Computed values

Be2SnGeAs4 (I-4) by HSE06 -> ion-clamped dielectric constant 10.8, index of refraction 3.29, birefringence magnitude 0.053, normal-incidence reflectance below the band gap 0.285, electronic part of the polarisability (αel) 30.7 Å³ per formula unit
orthorhombic ErCuS2 (Pnma, orthorhombic) by HSE06 -> ion-clamped dielectric constant 6.35, index of refraction 2.52, birefringence magnitude 0.130, normal-incidence reflectance below the band gap 0.186, electronic part of the polarisability (αel) 12.3 Å³ per formula unit
α-Y2NCl3 by r2SCAN -> ion-clamped dielectric constant 4.00, vibrational part of the static dielectric constant 7.14, index of refraction 2.00, birefringence magnitude 0.096, normal-incidence reflectance below the band gap 0.111, electronic part of the polarisability (αel) 15.7 Å³ per formula unit
BaY2PdO5 (P4/mbm) by HSE06 -> ion-clamped dielectric constant 4.63, index of refraction 2.15, birefringence magnitude 0.104, normal-incidence reflectance below the band gap 0.134, electronic part of the polarisability (αel) 16.3 Å³ per formula unit
monoclinic C12H6N4O2Zn (Pc, monoclinic) by HSE06 -> ion-clamped dielectric constant 3.20, index of refraction 1.79, birefringence magnitude 0.540, normal-incidence reflectance below the band gap 0.080, electronic part of the polarisability (αel) 26.2 Å³ per formula unit
hexagonal BaSrAs2 (P-62m, hexagonal) by HSE06 -> ion-clamped dielectric constant 6.98, index of refraction 2.64, birefringence magnitude 0.511, normal-incidence reflectance below the band gap 0.203, electronic part of the polarisability (αel) 21.1 Å³ per formula unit
orthorhombic C6H4Cl2N2Ni (Pnma, orthorhombic) by r²SCAN+rVV10 and HSE06 (remark: has imaginary modes) -> ion-clamped dielectric constant 2.91, index of refraction 1.71, birefringence magnitude 0.216, normal-incidence reflectance below the band gap 0.068, electronic part of the polarisability (αel) 17.7 Å³ per formula unit, highest infrared-active longitudinal optical mode frequency 3219 cm-1
rhombohedral LaSc(BO3)2 (R-3, rhombohedral) by r2SCAN -> ion-clamped dielectric constant 3.46, vibrational part of the static dielectric constant 13.6, index of refraction 1.86, birefringence magnitude 0.090, normal-incidence reflectance below the band gap 0.090, electronic part of the polarisability (αel) 12.7 Å³ per formula unit
orthorhombic SrIn2Te2Se2 (Cccm, orthorhombic) by r²SCAN and r²SCAN+rVV10 -> ion-clamped dielectric constant 6.95, vibrational part of the static dielectric constant 7.44, index of refraction 2.64, birefringence magnitude 0.549, normal-incidence reflectance below the band gap 0.202, electronic part of the polarisability (αel) 36.3 Å³ per formula unit
tetragonal C10H6CuN4NiS4 (P4_2/mmc, tetragonal) by HSE06 -> ion-clamped dielectric constant 3.64, index of refraction 1.91, birefringence magnitude 0.486, normal-incidence reflectance below the band gap 0.098, electronic part of the polarisability (αel) 41.4 Å³ per formula unit
monoclinic Mg2Si2As3P (C2, monoclinic) by HSE06 -> ion-clamped dielectric constant 8.22, index of refraction 2.87, birefringence magnitude 0.057, normal-incidence reflectance below the band gap 0.233, electronic part of the polarisability (αel) 30.7 Å³ per formula unit
post-perovskite MgGeO3 by r2SCAN -> ion-clamped dielectric constant 3.65, vibrational part of the static dielectric constant 16.9, index of refraction 1.91, birefringence magnitude 0.096, normal-incidence reflectance below the band gap 0.098, electronic part of the polarisability (αel) 5.09 Å³ per formula unit; vs experimental value: MgGeO3 (phase not stated): refractive index 1.741 (at 589 nm, least principal value)
La3AlO6 (Cmc21) by r2SCAN -> ion-clamped dielectric constant 3.89, vibrational part of the static dielectric constant 13.4, index of refraction 1.97, birefringence magnitude 0.018, normal-incidence reflectance below the band gap 0.107, electronic part of the polarisability (αel) 18.2 Å³ per formula unit
orthorhombic Ba2SiO4 (Pnma, orthorhombic) by r2SCAN -> ion-clamped dielectric constant 3.35, vibrational part of the static dielectric constant 12.6, index of refraction 1.83, birefringence magnitude 0.029, normal-incidence reflectance below the band gap 0.086, electronic part of the polarisability (αel) 11.7 Å³ per formula unit; vs experimental value: refractive index 1.83 (at 589 nm, greatest principal value)
monoclinic GeSi2As3 (C2/m, monoclinic) by r²SCAN and r²SCAN+rVV10 -> ion-clamped dielectric constant 10.4, vibrational part of the static dielectric constant 0.73, index of refraction 3.23, birefringence magnitude 0.471, normal-incidence reflectance below the band gap 0.278, electronic part of the polarisability (αel) 25.2 Å³ per formula unit
monoclinic La2ScGaO6 (P2_1/c, monoclinic) by HSE06 -> ion-clamped dielectric constant 4.33, index of refraction 2.08, birefringence magnitude 0.033, normal-incidence reflectance below the band gap 0.123, electronic part of the polarisability (αel) 15.8 Å³ per formula unit